Simulation summary

ZrSnO4 (Pmm2); AM05 (remark: doubtful: it includes the strain energy of another functional's geometry); energy relative to the I41md order -14.76 meV/atom
MoGeO4 (Pmmm); CHGNet 0.3.0 (machine-learned potential); energy relative to the I41md order 26.39 meV/atom